Computed values

Formula, Space group, Case, Functional, Remark, Result
binding of C4H4O6²⁻ to [Ce(H2O)8]³⁺ in water to give [Ce(C4H4O6)(H2O)6]⁺ and 2 H2O, -, "ligand, in any protonation state: L-tartrate", r2SCAN-D4/SMD//B3LYP-D4 with 12 explicit outer waters, "the same calculation in ωB97M-V/SMD missed its lab check; the method's mean absolute error on like measurements is 1.9 log units; Ce's f orbital was held fixed, which can move it by several kJ/mol", log10 of the stability constant at 25 °C 4.8
"fluorinated anatase TiO2(101), with 10.3 F per nm²", -, "ligand transfer F* + TiCl4 → Cl* + TiFCl3, which hands Cl to a top Ti atom (originally bonded to 4 O and 2 F), 1.16 nm² cell", r2SCAN+rVV10, -, "length of the Cl–Ti bond formed in the reaction, in the product geometry 2.19 angstrom"
orthorhombic MoN, "Pnma, orthorhombic", "Ti_Mo, chemical potentials bounded by the elemental phases or spontaneous vacancy formation, competing compounds not considered", optB86b-vdW on r2SCAN geometries, "not checked against measurements; the perfect host can distort, which makes this less sure", "solution energy of Ti under Mo-rich conditions, relative to bulk Ti -2.42 eV; solution energy of Ti under N-rich conditions, relative to bulk Ti -3.49 eV"
Si-terminated CoSi2(111) with one Si atom in the surface plane replaced by As, -, -, rev-vdW-DF2, this method missed its lab check on pure metals; the thin clean slab is slightly more stable with its upper planes slid, "substitutional impurity formation energy (μ_As set by gaseous AsH3 minus 3/2 H2, μ_Si by bulk solid Si) -1.33 eV; E_segr from a like site at 6.1 Å depth to this site (negative if exothermic) -1.29 eV"